Calculated properties

adsorbate-free anatase TiO2(001), etch step *Ti + *OH + HCl(g) → *Ti-Cl + H2O(g) (HCl turning OH into H2O; once the site has reacted with 1 HCl), 1.28 nm² surface cell by ωB97M-V//r2SCAN+rVV10 (remark: not checked against measurements; a higher saddle may lie on the way; a lower path may exist; a spin crossing wasn't calculated; other bonds change too; the path doesn't form the gaseous product; the saddle covers only a later part of the step; the saddle covers only part of the step; the surface is metastable, as it has a lower form) → transition-state energy relative to the adsorbed products 1.85 eV
α-cristobalite SiO2(101) with 4.9 Si-CH3 per nm², etch step (*O)3Si(CH3) + HF(g) + HF(g) → (*O)2SiF(CH3) + *OH + HF(g) (HF breaking the Si-O back bond, with a second HF as the proton's relay), 1.63 nm² cell by rev-vdW-DF2//r2SCAN+rVV10 (remark: r2SCAN+rVV10 missed its lab check on barriers; a higher saddle may lie on the way; the saddle covers only a later part of the step; the saddle covers only part of the step) → backward activation energy Ea,b (adsorbed products as reference) 0.02 eV
F-Si(110) surface with each top Si atom singly terminated, etch step (*Si)(*SiF)2SiF + F2(g) → (*Si)(*SiF)SiF2 + *SiF2 (F2 breaking the Si-Si chain bond), 1.25 nm² surface cell by RPBE//r2SCAN+rVV10 (remark: r2SCAN+rVV10 missed its lab check on barriers; a lower path may exist; for an etchant aimed at that atom, though a free one may go elsewhere; the molecule's second half may instead land elsewhere or escape) → reverse activation energy 5.87 eV
near-interface V_O, SiO2 on Si-strained Si0.5Ge0.5(001), 5.7 Å into the amorphous SiO2 from interface 1, total charge 0, reaction: Si-Si + H2 → Si-H + H-Si by HSE (remark: one path at one site in one model; not checked against measurements) → reverse activation energy 3.53 eV
Ge_2Si≡Ge• near SiO2 on relaxed Si0.25Ge0.75(001), 0.5 Å into the Si0.25Ge0.75 from interface 2, total charge 0, reaction: Ge• + HCl → Ge-Cl + H by LC-ωPBE (remark: one path at one site in one model; the released atom ends up bonded, not free; an end point may not be fully relaxed; more than one step, with one saddle converged; not checked against measurements) → reverse activation energy 1.61 eV
unpassivated GaP(110) surface, etch step *GaCl + HCl(g) → *GaCl-Cl + H (on 1 P), where Cl is shared with Ga (HCl splitting its H-Cl bond; once the site has reacted with 1 HCl), 1.25 nm² surface cell by RPBE//r2SCAN+rVV10 (remark: not checked against measurements; a higher saddle may lie on the way; the saddle covers only a later part of the step; the saddle covers only part of the step) → reverse activation energy 0.09 eV
H-covered AlN(0001), reaction N2H4(g) + H* → N2H3* + H2(g) (exchange with a surface group; the molecule's H atom bonds to the surface group's H atom, and the rest of the molecule stays on the surface) at a surface Al atom, H on three top atoms in four, 1.00 nm² cell by rev-vdW-DF2//r2SCAN+rVV10 (remark: not checked against measurements; other bonds change too) → reverse energy barrier from the product state before desorption 0.62 eV
O vacancy near the amorphous Y2O3/amorphous SiO2 interface, 1.3 Å into the amorphous Y2O3 from interface 1, total charge 0, reaction: among the atoms of the O vacancy + H2, a step that breaks Y-O, Y-H, Y-O and Y-H and forms Y-H, Y-O, Y-H and Y-H by r²SCAN (remark: one path at one site in one model; a more direct path may be much lower; an end point may not be fully relaxed; more than one step, with one saddle converged; the path dips below its end; not checked against measurements) → reverse activation energy 1.28 eV
Si0.5Ge0.5(100)-(2×1), with one F on each dimer atom, etch step (*Ge)2(*SiF)GeF → the surface without it + GeF2(g) (GeF2 leaving, with its neighbour's F), 1.22 nm² cell by RPBE//r2SCAN+rVV10 (remark: r2SCAN+rVV10 missed its lab check on barriers; for the first to leave a perfect terrace; one random arrangement of the alloy) → transition-state energy relative to the adsorbed products 0.76 eV
dangling bond of Si3≡C• type near the SiO2 interface with both polar faces of 4H-SiC (model 3), 0.7 Å into the 4H-SiC from interface 2, the C face, (000-1), of 4H-SiC against SiO2, total charge +1, reaction: C-H → bare C + H in a nearby bond by HISS (remark: one path at one site in one model; the bonds that change differ from those named; the products have a lower arrangement; the same calculation in HSE06 missed its lab check) → reverse activation energy 0.93 eV, energy change of the reaction (products minus reactants) 2.19 eV
H-passivated InN(0001), reaction Al(CH3)3(g) + H* → Al(CH3)2* + CH4(g) (exchange with a surface group; the molecule's C atom bonds to the surface group's H atom, and the rest of the molecule stays on the surface) at a surface In atom, θ(H) = 3/4, in-plane cell area 1.30 nm² by rev-vdW-DF2//r2SCAN+rVV10 (remark: not checked against measurements; a carrier lies partly on the slab's underside; the barrier may be largely the molecule's release from another site; the product isn't quite the equation's) → energy barrier of the reverse surface reaction, from adsorbed products 1.69 eV
•N≡Al2Ga center near the SiO2 interface with polar Al0.25Ga0.75N surfaces, 0.8 Å into the Al0.25Ga0.75N from interface 2, the N face, (000-1), of Al0.25Ga0.75N against SiO2, total charge 0, reaction: N-H → bare N + H on a nearby anion by HISS (remark: one path at one site in one model; the end is hardly a minimum; not checked against measurements) → reverse activation energy 0.07 eV, energy change of the reaction (products minus reactants) 1.19 eV